Sr4IrAu (P4/mmm), (101) surface, t_film = 4.2 Å by LDA -> vacuum work function 1.41 eV
Y2Ni2Sn, film, in (010) orientation,, thickness ~11 Å, Pt replacing the outermost Ni atoms by HSE06 -> vacuum work function 3.92 eV
Sc3ZnN (R-3c), (10-10) surface, 3.5 Å film by r2SCAN+D3(BJ) -> vacuum work function 2.93 eV
ScAu2AgGa2 (P-3m1), (11-20) surface, t_film = 4.4 Å by r2SCAN+SOC -> vacuum work function 4.45 eV
Y5PtZn4 (P4/mmm), (110) surface, 10.0 Å film by LDA -> vacuum work function 2.92 eV
Cu2SnP2 (P-3m1), (11-20) surface, t_film = 5.7 Å by r2SCAN -> vacuum work function 4.64 eV
Zr3ZnO (Cmcm), (110) surface, t_film = 9.7 Å by LDA -> vacuum work function 2.86 eV
WCo3Al2 (P4/mmm), (101) surface, t_film = 7.9 Å by r2SCAN -> vacuum work function 4.15 eV
W5As4 (I4/m), (110) surface, t_film = 20.3 Å by HISS -> vacuum work function 4.22 eV
CuSn2 (Pnma), (100) surface, t_film = 8.0 Å by PBEsol (remark: doubtful) -> vacuum work function 4.21 eV
EuCrO3, film, in (001) orientation,, film thickness ~8 Å by r2SCAN (remark: not the ground state) -> vacuum work function 4.77 eV
La2PTe (R3m), (11-20) surface, t_film = 8.5 Å by PBEsol -> vacuum work function 2.82 eV
kotulskite (PdTe) (P63/mmc), (10-10) surface, 7.2 Å film by rev-vdW-DF2 -> vacuum work function 4.88 eV
Au3Sn2Bi2 (C2/m), (110) surface, t_film = 4.0 Å by PBEsol -> vacuum work function 4.21 eV
YAuBi2, film, in (101) orientation,, approximately 8 Å in thickness, {112}-oriented in the parent tetragonal frame, antimony in place of the outermost bismuth by BEEF-vdW -> vacuum work function 4.38 eV
Ba4Zn2In (R-3m), (10-11) surface, 4.9 Å film by PBEsol -> vacuum work function 2.14 eV